First-principles data

tetragonal CuRu2O6 in P42/mnm, No. 136 | r²SCAN+U | states at the Fermi level: 0.32 per eV per atom
orthorhombic WNi3 in Pmmn, No. 59 | r²SCAN | states at the Fermi level: 0.63 per eV per atom
hexagonal SrC18 in P-62m, No. 189 | r²SCAN+rVV10 | states at the Fermi level: 0.12 per eV per atom
Mg15Cu in P-6m2 | r²SCAN | states at the Fermi level: 0.36 per eV per atom